Simulation summary

compound & symmetry & functional & bulk elastic modulus [GPa] \\
\hline
TiWRe$_{2}$ & Fm$\bar{3}$m, No. 225 & DFT-r2SCAN & 305 \\
In7AlAs8 & F-43m & r2SCAN+rVV10 & 62 \\